- Ca₃Cu₃(AsO₄)₄ (P2₁/c, no. 14): r²SCAN+U μ_0M 0.034 T
- UVF₆ (Fm3̄m, no. 225): r²SCAN+U μ_0M 0.38 T
- alpha-cerium(III) sulfide (Pnma, no. 62): DFT-r2SCAN μ_0M 0.19 T, degree of spin polarisation at the Fermi energy 89 %
- RbPuTiCl6 (C2/c): r²SCAN+U+rVV10 μ_0M 0.29 T
- C₂₂H₄₀N₆NiO₂ (P1̄, no. 2): r²SCAN+rVV10 μ_0M 0.042 T
- Fe₃Ni₁₂Ga (P4/mmm, no. 123): DFT-r2SCAN μ_0M 1.14 T, degree of spin polarisation at the Fermi energy -44 %
- Lu2CoB6 (Pbam): DFT-r2SCAN μ_0M 0.16 T, degree of spin polarisation at the Fermi energy 61 %
- SnWF₆ (C2/c, no. 15): r²SCAN+U μ_0M 0.19 T